r²SCAN+SOC predicts that holes in BaAgAuSe2 (Cmme, #67) (remark: The undoped crystal's own electrons and holes change the coefficient by 10 μV/K or more up to 10¹⁸ per cm³ at 900 K, and the second set's often at heavier doping and lower temperature too. Those values hang on the gap, and on giving electrons and holes the same relaxation time. r2SCAN usually makes a gap too narrow. HSE06 gives these bands a gap of 1.26 eV) has a thermopower at 900 K for a doping level of 1e+18 cm⁻³ of 422 μV/K, a thermopower at 900 K for a doping level of 1e+19 cm⁻³ of 351 μV/K, a thermopower at 900 K for a doping level of 1e+20 cm⁻³ of 172 μV/K and a thermopower at 900 K for a doping level of 1e+21 cm⁻³ of 67 μV/K.
r²SCAN+SOC gives holes in β-SnF2 (P2_12_12_1, #19) a thermopower at 900 K for a doping level of 1e+18 cm⁻³ of 697 μV/K, a thermopower at 900 K for a doping level of 1e+19 cm⁻³ of 499 μV/K, a thermopower at 900 K for a doping level of 1e+20 cm⁻³ of 304 μV/K and a thermopower at 900 K for a doping level of 1e+21 cm⁻³ of 131 μV/K.
r²SCAN+SOC gives n-type carriers in K2Ni3S4 (Fddd, #70) (remark: The undoped crystal's own electrons and holes change the coefficient by 10 μV/K or more up to 10¹⁹ per cm³ at 900 K, and the second set's often at heavier doping and lower temperature too. Those values hang on the gap, and on giving electrons and holes the same relaxation time. r2SCAN usually makes a gap too narrow. HSE06 gives these bands a gap of 2.20 eV) a thermopower at 900 K for a doping level of 1e+18 cm⁻³ of -402 μV/K, a thermopower at 900 K for a doping level of 1e+19 cm⁻³ of -525 μV/K, a thermopower at 900 K for a doping level of 1e+20 cm⁻³ of -366 μV/K and a thermopower at 900 K for a doping level of 1e+21 cm⁻³ of -166 μV/K.
HSE06+SOC gives electrons in In2GaAlTe4 (C2) a thermopower at 900 K for a doping level of 1e+18 cm⁻³ of -286 μV/K, a thermopower at 900 K for a doping level of 1e+19 cm⁻³ of -461 μV/K, a thermopower at 900 K for a doping level of 1e+20 cm⁻³ of -308 μV/K and a thermopower at 900 K for a doping level of 1e+21 cm⁻³ of -113 μV/K.
HSE06+SOC gives n-type carriers in Hf3SnO8 (P2, #3) a thermopower at 900 K for a doping level of 1e+18 cm⁻³ of -662 μV/K, a thermopower at 900 K for a doping level of 1e+19 cm⁻³ of -465 μV/K, a thermopower at 900 K for a doping level of 1e+20 cm⁻³ of -272 μV/K and a thermopower at 900 K for a doping level of 1e+21 cm⁻³ of -115 μV/K.
r²SCAN+SOC predicts that holes in BaLaAuSe2S (Cmcm) has a thermopower at 900 K for a doping level of 1e+18 cm⁻³ of 680 μV/K, a thermopower at 900 K for a doping level of 1e+19 cm⁻³ of 482 μV/K, a thermopower at 900 K for a doping level of 1e+20 cm⁻³ of 295 μV/K and a thermopower at 900 K for a doping level of 1e+21 cm⁻³ of 149 μV/K.
r²SCAN+SOC gives electrons in W3MoSe8 (P-6m2) (remark: The undoped crystal's own electrons and holes change the coefficient by 10 μV/K or more up to 10¹⁸ per cm³ at 900 K, and the second set's often at heavier doping and lower temperature too. Those values hang on the gap, and on giving electrons and holes the same relaxation time. r2SCAN usually makes a gap too narrow. HSE06 gives these bands a gap of 1.31 eV) a thermopower at 900 K for a doping level of 1e+18 cm⁻³ of -519 μV/K, a thermopower at 900 K for a doping level of 1e+19 cm⁻³ of -523 μV/K, a thermopower at 900 K for a doping level of 1e+20 cm⁻³ of -330 μV/K and a thermopower at 900 K for a doping level of 1e+21 cm⁻³ of -148 μV/K.
r²SCAN+SOC gives electrons in ZnTa2O6 (C2/m) a thermopower at 900 K for a doping level of 1e+18 cm⁻³ of -853 μV/K, a thermopower at 900 K for a doping level of 1e+19 cm⁻³ of -655 μV/K, a thermopower at 900 K for a doping level of 1e+20 cm⁻³ of -457 μV/K and a thermopower at 900 K for a doping level of 1e+21 cm⁻³ of -258 μV/K.